First-principles data

r2SCAN+rVV10//rev-vdW-DF2 run on Ti(NH3)I2 adsorbed on N/Ti-terminated TiN(100) (remark: the same calculation in rev-vdW-DF2 missed its lab check) finished: formation energy (against Ti(s), HI(g), NH3(g) and H2(g)) = -5.13 eV
rev-vdW-DF2 run on CH3C(CH)CH adsorbed on Al3Sc(111) exposing both Al and Sc atoms (remark: this method missed its lab check) finished: formation energy (against CH4(g) and H2(g)) = 3.08 eV
DFT-HSE06 run on V_O defect in amorphous In-Ga-Zn oxide, In/Ga/Zn = 3/1/2, mean over sites, Fermi level at the conduction band minimum, against ½O2 (remark: a learned potential made the glass; not checked against measurements) finished: formation energy (charge +2) = 2.59 eV
rev-vdW-DF2 run on CHNCH2CH2N adsorbed on NiAl(110) exposing both Al and Ni atoms (remark: this method missed its lab check) finished: formation energy (against CH4(g), NH3(g) and H2(g)) = 3.44 eV
rev-vdW-DF2 run on CH2CN/W(110) (remark: this method missed its lab check) finished: formation energy (against CH4(g), NH3(g) and H2(g)) = 0.97 eV
RPBE//rev-vdW-DF2 run on cyclo[CH(O)CH2CHCHCHCH](ads) on Ru(10-15) (remark: the same calculation in rev-vdW-DF2 missed its lab check) finished: formation energy (against H2O(g), CH4(g) and H2(g)) = 6.98 eV
DFT-HSE06 run on one added water molecule (whole or as two hydroxyls) in amorphous InGaZnO4 of low density (5.24 g/cm³), at a site beside a void where it rests at charge 0 as two hydroxyls, with O bonded to In at 2.06 Å, In at 2.09 Å, and O bonded to Zn at 2.02 Å, In at 2.33 Å, In at 2.38 Å, Fermi level at the conduction band minimum, against water vapour (remark: a learned potential made the glass; not checked against measurements, and a related check on crystals missed; without dispersion; one site in one model) finished: formation energy (charge 0) = -0.68 eV
RPBE//rev-vdW-DF2 run on ring species cyclo[C(CH2)CCHCHCH] adsorbed on Si-terminated PtSi(011), axes ordered b < a < c (remark: the same calculation in rev-vdW-DF2 missed its lab check) finished: formation energy (against CH4(g) and H2(g)) = 7.71 eV
DD-PBE0 run on substitutional F at the O site in a-InGaZnO with In:Ga:Zn = 3:1:1, at an O site originally bonded to Zn at 1.91 Å, Zn at 1.94 Å, In at 2.10 Å, Fermi level at the conduction band minimum, against ½F2 and ½O2 (remark: a learned potential made the glass; not checked against measurements; one site in one model; may include the glass's own relaxation) finished: formation energy (charge +1) = -1.00 eV
rev-vdW-DF2 run on ring fragment cyclo[CCCHCHCHCH] adsorbed on the Al-terminated Al3Ti(110) facet (remark: this method missed its lab check) finished: formation energy (against CH4(g) and H2(g)) = 6.84 eV
DFT-r2SCAN run on one extra H2O molecule (intact or dissociated into two OH groups) in amorphous In-Ga-Zn-O (In:Ga:Zn = 4:1:1), at a site beside a void where it rests at charge 0 as two hydroxyls, with O bonded to In at 2.17 Å, In at 2.22 Å, In at 2.26 Å, and O bonded to In at 2.24 Å, In at 2.24 Å, Fermi level at the conduction band minimum, against water vapour (remark: a learned potential made the glass; not checked against measurements, and a related check on crystals missed; without dispersion; one site in one model; includes a lasting rearrangement of the glass) finished: formation energy (charge 0) = -1.65 eV
DD-PBE0 run on peroxide center from intrinsic hole trapping (q = +2) in amorphous indium-gallium-zinc oxide with a metal atom ratio of 5:1:3, on atoms within a few Å of an O site at the top of the valence band, originally bonded to Zn at 1.95 Å, Zn at 2.05 Å, In at 2.15 Å, In at 2.19 Å, Fermi level at the conduction band minimum, against the perfect film (remark: a learned potential made the glass; not checked against measurements, and a related check on crystals missed; one site in one model) finished: formation energy (charge +2) = 3.56 eV
rev-vdW-DF2 run on TaNF2 on N-terminated ε-TaN(10-11) (remark: this method missed its lab check) finished: formation energy (against Ta(s), HF(g), NH3(g) and H2(g)) = -5.36 eV
r2SCAN+rVV10//rev-vdW-DF2 run on ring-C6 adsorbed on Ir(211), ring-C6: a ring of bare carbon atoms (remark: the same calculation in rev-vdW-DF2 missed its lab check) finished: formation energy (against CH4(g) and H2(g)) = 11.42 eV
r2SCAN+rVV10//rev-vdW-DF2 run on CH adsorbed on the Si-precovered (13.0 nm⁻²), Ni/Si-terminated (111) surface of NiSi, 1.16 nm² cell (remark: the same calculation in rev-vdW-DF2 missed its lab check on clean surfaces) finished: formation energy (against CH4(g) and H2(g)) = 1.14 eV, change in adsorption energy from the clean surface (positive if weaker) = 0.19 eV
RPBE//rev-vdW-DF2 run on atomic Co adsorbed on Co/Si-terminated CoSi(100) precovered with 6.8 SiCl per nm², 1.17 nm² cell (remark: the same calculation in rev-vdW-DF2 missed its lab check on clean surfaces; the layer has a lower arrangement that the search missed) finished: formation energy (against Co(s)) = -0.42 eV, change in adsorption energy from the clean surface (positive if weaker) = -1.38 eV
DFT-r2SCAN run on an O vacancy near the interface of SiO2 on Si(111), 2.5 Å into the amorphous SiO2 from interface 2, at a site bonded to 2 Si, Fermi level at the VBM of Si, against O2 molecules (remark: one site in one model; not checked against measurements) finished: formation energy (charge +2) = 7.42 eV, formation energy (charge 0) = 5.16 eV
optB88-vdW//rev-vdW-DF2 run on Hf(HI)N adsorbed on HfN(100) exposing both Hf and N atoms (remark: the same calculation in rev-vdW-DF2 missed its lab check; the program warned about an electronic state; some starts fell apart, so it may be short-lived) finished: formation energy (against Hf(s), HI(g), NH3(g) and H2(g)) = -0.56 eV
HSE06 (relaxed in HSE06) run on interstitial fluorine in amorphous indium gallium zinc oxide (In:Ga:Zn = 1:2:1), at a site where it rests at charge -1 as a fluoride ion, with F bonded to Ga at 1.89 Å, Ga at 2.21 Å, Fermi level at the conduction band minimum, against ½F2 (remark: a learned potential made the glass; not checked against measurements; one site in one model) finished: formation energy (charge -1) = -3.49 eV
r2SCAN+rVV10//rev-vdW-DF2 run on Mo((CH3)3CNH)((CH3)3CN)(NH2) adsorbed on Mo/N-terminated β-Mo2N(001) (remark: the same calculation in rev-vdW-DF2 missed its lab check; the program warned about an electronic state) finished: formation energy (against Mo(s), CH4(g), NH3(g) and H2(g)) = 2.56 eV
r2SCAN+rVV10//rev-vdW-DF2 run on SiN on CsCl-type RuSi(110) terminated by both Ru and Si (remark: the same calculation in rev-vdW-DF2 missed its lab check) finished: formation energy (against NH3(g), SiH4(g) and H2(g)) = 0.21 eV
DFT-r2SCAN run on O interstitial near the amorphous HfO2/amorphous In3GaZn2O8 interface, 1.8 Å into the amorphous In3GaZn2O8 from interface 1, bonded to 1 Hf + 1 O at charge +2, bonded to 1 Hf + 2 Zn at charge -2, Fermi level at the VBM of amorphous In3GaZn2O8, against O2 molecules (remark: one site in one model; not checked against measurements) finished: formation energy (charge 0) = 0.67 eV
DFT-r2SCAN run on oxygen vacancy (V_O) close to the interface between amorphous Al2O3 and amorphous In3GaZn2O8, 5.2 Å into the amorphous Al2O3 from interface 1, at a site bonded to 4 Al, Fermi level at the VBM of amorphous In3GaZn2O8, against O2 molecules (remark: one site in one model; not checked against measurements) finished: formation energy (charge +1) = 4.54 eV, formation energy (charge 0) = 6.89 eV
DFT-HSE06 run on substitutional indium (In_Hf) near the interface in an amorphous HfO2-on-InGaZn4O7 stack, both layers amorphous, 5.8 Å into the amorphous HfO2 from interface 1, at a site bonded to 7 O, Fermi level at the VBM of amorphous InGaZn4O7, against tetragonal In and hcp Hf (remark: one site in one model; a hybrid's energy for a metal is a doubtful reference; not checked against measurements) finished: formation energy (charge -1) = 8.65 eV